First-principles data

half-Heusler ZrIrAs(110) surface, 12.9-Å-thick slab / HSE12s / ionization energy 4.0 eV
MnFeNi2 [R3m] / MEAM (force field) / lowest optical phonon at the zone centre (negative if imaginary) 82.91 cm⁻¹
Al3N2As [P63mc] / vdW-DF3-opt2 / density of states within about 0.4 eV of the Fermi level 0.119 states/eV per atom
AlB2-type YB2 [P6/mmm], Ga substituting for B, 1 in 16 / LDA / density of states within about 0.4 eV of the Fermi level 0.351 states/eV per atom